Calculated properties

crystal	symmetry	functional	result
Sc2CrCo3	P6_3/mmc	rev-vdW-DF2	ρ 6.60 g/cm3; energy above the lowest-energy combination of other phases 25 meV/atom; density of states at the Fermi level 1.06 per eV per atom
BiV3O6	P2_1/c	r2SCAN+U+rVV10	atomic volume 11.3 A^3/atom
SrCoPdAs2	I-4m2	DFT (r2SCAN)	enthalpy of formation -0.68 eV per atom
Cr2MnC	Pnma	DFT (r2SCAN)	ρ 7.19 g/cm3; energy above the lowest-energy combination of other phases 106 meV/atom; cohesive energy E_c 4.38 eV per atom; density of states at the Fermi level 0.52 per eV per atom